Simulation summary

crystal & space group & method & remark & ΔH_mix relative to SiO2 (Fd-3m) and GeO2 (Fd-3m) [meV atom⁻¹] \\
\hline
SiGe3O8 & P-4m2 & rigid-ion Morse (force field) & doubtful: the cell and its end members may not have kept one structure & 7.202 \\